First-principles data

| Crystal | Space group | Case | Functional | Remark | Result |
|---|---|---|---|---|---|
| gas-phase dissociative ionization e⁻ + tBu-amd → CH3CNC(CH3)3⁺ + NtBu + 2 e⁻ | - | parent molecule: the neutral radical of the N,N'-di-tert-butylacetamidinato ligand | PBE0-D3(BJ)//ωB97X-D3(BJ) | not checked against measurements | thermochemical onset at 0 K 8.47 eV |
| uncovered (0001) face of ruthenium | - | Hf atom (bonded to 4 Cl, and to 2 Ru of the surface) of intact adsorbed HfCl4, surface coverage 0.99 nm⁻² | r2SCAN ΔSCF on r2SCAN+rVV10 geometries | not checked against measurements; less sure for a transition metal in a compound | work-function-corrected Hf 4f7/2 binding energy shift vs. Hf with 4 bonded Cl neighbours in HfCl₄ vapour (Φ of the adsorbate-free surface added) -3.65 eV; Hf 4f7/2 BE shift due to initial-state effects, relative to Hf with bonds to 4 Cl in HfCl₄ vapor, with the adsorbate-free surface's WF added -0.73 eV; core-hole screening part of ΔE_B(Hf 4f7/2) relative to Hf coordinated by 4 Cl in HfCl₄(g), with the adsorbate-free work function Φ added -2.92 eV |
| an isolated pair of neutral Cr and In atoms | - | lowest electronic state found, relative to the separate atoms | scalar-relativistic CCSD(T) | not checked against measurements | interaction energy ΔE_int at 0.3 Å 7642.3 eV; interaction energy ΔE_int at 0.35 Å 5144.2 eV; interaction energy ΔE_int at 0.4 Å 3594.8 eV; interaction energy ΔE_int at 0.45 Å 2596.8 eV; interaction energy ΔE_int at 0.5 Å 1925.1 eV; interaction energy ΔE_int at 0.6 Å 1048.0 eV |
| Cl-terminated Si₀.₅Ge₀.₅(100)-(2×1) (one Cl per dimer atom) | - | B2H6 adsorbed, A = 1.22 nm² per cell | rev-vdW-DF2//r2SCAN+rVV10 | not checked against measurements; one random arrangement of the alloy | molecular adsorption energy (negative if bound) -0.18 eV |
| monoclinic ZrO2 | P21/c | Ge on Zr's site next to interstitial O, charge -2, on the O site with 3 Zr at 2.05 to 2.16 Å, atom: Ge with 4 O at 1.80 to 1.84 Å, part of the defect | HSE06 ΔSCF on r2SCAN geometries | such values missed their lab check | Ge 2p XPS chemical shift vs. Ge on the Zr site (q = 0) -0.01 eV |
| the aqueous cleavage of the Sc-O bond of Sc(OH)2(H2O)-OSc(OH)2(H2O) (a cluster model of Sc2O3) by acid hydrolysis with H3O⁺ | - | 3 further explicit waters, etchant at 1 mol/L, hydrolysis | ωB97M-V/SMD//B3LYP-D4 | this method missed its lab check; the metal has fewer neighbors than in many solids, so may react far more easily than its film; the metal may hold too few waters; ωB97M-V's barriers on metals are below measured ones; forms with a further bridge, which can be much lower, were left out | ΔG‡ component at 25 °C from the electronic energy in vacuum 45.6 kJ/mol; continuum solvation correction ΔΔG_solv to the free-energy barrier at 25 °C -0.2 kJ/mol; ΔZPVE term in ΔG‡ (25 °C) 7.3 kJ/mol; thermal enthalpy contribution to the Gibbs free energy of activation at 25 °C -9.3 kJ/mol; entropic barrier −TΔS‡ at 25 °C 21.3 kJ/mol |
| amorphous-phase In₂O₃ | - | O atom (of a hydroxyl; neighbours In at 2.14 Å (which has 5 O), In at 2.25 Å (6 O); H at 0.989 Å; 0.99 Å from the defect) at interstitial H (charge +1; as a hydroxyl; nearest metals In at 2.7 Å, In at 2.7 Å, In at 2.8 Å, In at 3.1 Å and In at 3.3 Å) | DFT (r2SCAN) | not checked against measurements; a learned potential made the glass; includes a lasting rearrangement of the glass; without the cell's charged background, about 0.2 eV higher per unit of positive charge; with the core hole its sign may differ | initial-state oxygen 1s core-electron binding energy minus its mean value in the film without defects 0.55 eV; ΔE_B(O 1s, initial state) with respect to the same site in the defect-free cell 0.71 eV |
| gas-phase dissociation ZnMe(CF3) → ZnMe + CF3 | - | - | B2GP-PLYP-D3(BJ)//ωB97X-D3(BJ) | not checked against measurements | BDE(0 K) 3.14 eV |
| interstitial H in a non-crystalline In-Ga-Zn mixed oxide (In:Ga:Zn = 2:2:1 by moles of metal) | - | charge state -1, H forms a hydroxyl on an O with one Zn (2.07 Å) and two In neighbours (2.22, 2.32 Å), nearest other O 2.12 Å from H | DFT (r2SCAN) | a learned potential made the glass; this method's wavenumbers just missed their lab check | harmonic O-H stretching frequency 3656 cm⁻¹; length of the O–H bond 0.969 Å; Q_B(H) 0.58 e |
| polar orthorhombic (Pca21) HfO₂ with In on 12.5% of the cation sites and Nb on 12.5% of the cation sites | - | fully relaxed, one Hf₂₄In₄Nb₄O₆₄ SQS, uniform switching through the tetragonal P4_2/nmc structure | HSE06 on r2SCAN+rVV10 geometries | the tetragonal structure is no minimum here, so the path may pass by others | calculated energy gap (at the transition state) 4.73 eV |
| clean α-Al₂O₃(0001) surface | - | Cl atom (bonded to Al of the surface) of reacted SnCl4 (split into Cl3Sn (on Al and O) and Cl (on Al)), surface coverage 0.73 nm⁻² | r2SCAN ΔSCF on r2SCAN+rVV10 geometries | its lab check passed, but had no case like this; other products may be lower | binding energy E_b of the chlorine 2p3/2 level with respect to the vacuum level of the surface without adsorbates (calibrated to one measured line) 202.98 eV |
| amorphous WO3 with 4.1 OH per nm² (a model of tungsten's native oxide) | - | reaction O-H* + MoO2Cl2 → O-MoO2Cl* + HCl at a full inhibitor layer of acetic acid (bound by AcOH + OH* → C2H3O2* + H2O; 3.4 per nm²), 1.46 nm² cell | HSE06-D3(BJ)//r2SCAN+rVV10 | not checked against measurements; an unconfirmed saddle; one patch of a glass that a learned potential made | ΔE_TS (vs. separated reactants) 0.68 eV; activation energy from the adsorbed state 1.73 eV; shift of the transition-state energy by the inhibitor, inhibited less uninhibited surface, each at its best site 1.00 eV |
| fcc Ir(111)/Ir(111) interface with 3.5 × 10¹⁴ O atoms/cm² between the two sides | - | stacking from bottom to top, close-packed rows parallel, leads aligned | LAK + Landauer transport | the same calculation in r2SCAN missed its lab check on sharp joins of pure metals; an idealized interface | resistance-area product 0.287 fΩ m²; average electron reflection coefficient 34.8 %; G/A (Landauer) 1.213 ×10¹⁵ S/m² |
| Cl + La system (two neutral atoms in free space) | - | lowest electronic state found, positive when La carries the partial positive charge | scalar-relativistic r2SCAN | - | electric dipole moment at an internuclear distance of 0.25 Å -0.33 D; electric dipole moment at an internuclear distance of 0.3 Å -4.91 D; electric dipole moment at an internuclear distance of 0.35 Å -0.93 D; electric dipole moment at an internuclear distance of 0.4 Å -3.58 D; electric dipole moment at an internuclear distance of 0.45 Å -4.47 D; electric dipole moment at an internuclear distance of 0.5 Å -4.72 D |
| cubic CaF₂ | Fm3̄m | scandium substitutional on calcium | r2SCAN with HSE06 band edges | this method missed its lab check | max. stable charge state q 1 e |
| gas-phase reaction ZnMeI → ZnI + Me | - | - | ωB97M-V//PBE0-D3(BJ) | this method missed its lab check | DH_298 (bond dissociation enthalpy) 302.8 kJ/mol; reaction Gibbs energy, Δ_rG, at T = 298 K and p = 1 bar 258 kJ/mol; reaction Gibbs energy, Δ_rG, at T = 500 K and p = 1 bar 227 kJ/mol; reaction Gibbs energy, Δ_rG, at T = 700 K and p = 1 bar 195 kJ/mol |